Ba₂CuZn (R3m, rhombohedral) | SevenNet-l3i5 (machine-learned potential) | cell volume per atom: 39 Å³/atom
Ti₃S₄Se₂ (Cm, monoclinic) | PBEsol+DMFT | largest local d moment surviving at long times in the paramagnet: 0.053 μB | largest unscreened (instantaneous) d-shell local moment: 1.457 μB | quasiparticle mass renormalization: 1.081
SnPb₂SiO₈ (P2/m, monoclinic) | r²SCAN | E_form: -1.5 eV per atom
SiSn (R-3m) | HSE | density of states N(E) averaged over approximately E_F ± 0.2 eV: 0.111 states/eV per atom
BeZn3S3Se (R3m) | SOGGA | average electron effective mass: 0.25 m_e
LuCdPO (R3̄m, rhombohedral) | PBEsol+D3(BJ) | m_h* (harmonic average over directions): 0.399 m_e
Sr₂ScO₄ (I4/mmm, tetragonal) | SevenNet-0 (machine-learned potential) | bulk modulus K: 113 GPa
MgAg₂SiTe₄ (I4̄2m, tetragonal), -2% (100) biaxial strain | MACE-MPA-0 (machine-learned potential) | wavenumber of the lowest-lying optical phonon at the Brillouin zone centre (negative if imaginary): 33.58 cm-1
In₃AlP₃As (Amm2, orthorhombic) | DD-RSH-CAM | calculated E_g: 1.7 eV
In₃Ga₃Sb₂As₂P₂ (Cm, monoclinic) | PET-MAD-S 1.6 (machine-learned potential) | Voigt–Reuss–Hill shear modulus: 31.04 GPa | polycrystalline Young's modulus (Hill): 78.75 GPa | max. Γ phonon freq. (computed cell): 325.6 cm-1 | mixing enthalpy with respect to Cm In₃Ga₃Sb₂P₄ and Cm In₃Ga₃Sb₂As₄: -2.927 meV per atom | Poisson's ratio (Hill): 0.268 | calculated Vickers hardness (empirical relation): 4.688 GPa
Ba₃Sr₃SSe₃Te₂ (Cm, monoclinic) | GW (G0W0@HSE06) | calculated E_g: 3.0 eV
CoSn₂I₆ (C2/m, monoclinic) | SCAN+rVV10 (remark: doubtful: the run may have ended in a false, metastable or unconverged electronic or spin state) | maximum site-projected spin moment: 2.348 μB